Ta2NbVO10 (Pm) by DFT-PBEsol (remark: doubtful: the cell and its end members may not have kept one structure) -> energy of mixing from TaNbO5 and TaVO5 in the P2/m structure 18.51 meV/atom